Calculated properties

We ran r2SCAN+D4 on NbNBr2 [Cmcm, No. 63] and found that its computed minimum direct band gap is 1.57 eV.

When KNi2AlO6 [P-31m, No. 162] is calculated with PBEsol, the E_form is -1.58 eV/atom.

We ran r2SCAN, with a core hole on RhSi2P2 [P21/c, No. 14] (element: Rh) and found that its mean EB(Rh 3d5/2) with the core hole included is 307.94 eV and its range of Rh 3d5/2 core-level binding energies across sites is 0.00 eV.

We ran PBE on TaNi4 [I4/m] and found that its computed energy band gap is 0.00 eV.

When SnPO3F [P21/c, No. 14] is calculated with an optimally tuned hybrid (PBE-based), the tuned short-range Hartree–Fock exchange fraction is 50.0 % and the ⟨r²⟩ − ⟨r⟩² of the Wannier function used for tuning is 2.23 Å².

When Sc4CS3 [R-3m, No. 166] is calculated with r2SCAN, the volume is 16.5 Å³ per atom.

We ran r2SCAN+rVV10 on Na3As-type Rb3Sb and found that its crystal density is 3.28 g cm⁻³, its E_compound − E_competing phases is -52 meV per atom and its atomisation energy per atom is 1.84 eV/atom. Measurements on Rb3Sb (cubic) find a density of 3.64 g/cm³ (X-ray density).

When ScOsP [Pnma, No. 62] is calculated with r2SCAN, the volume is 15.1 Å³ per atom.